Calculated properties

Compound; Case; Theory; Remark; Atomic spin population (Voronoi partitioning) [electrons]
elemental silicon; Zn–Zn defect pair (ZnSi–ZnSi), charge +1, spin 1/2, about C2h symmetry, nucleus: Si with 4 Si at 2.33 to 2.36 Å, 3.81 Å from the atom with the most spin, mean of 4 alike; DD-PBE0 on HSE06 geometries; "probably depends on the cell's size; sensitive to the k-mesh"; 0.011
4H-carborundum; interstitial B atom (B_i), 4H polytype, charge 0, spin 1/2, about Cs symmetry, nucleus: Si with 3 C at 1.86 to 1.89 Å and 1 B at 1.90 Å, 2.57 Å from the atom with the most spin; r2SCAN on HSE06 geometries; this charge is never the stable one; 0.065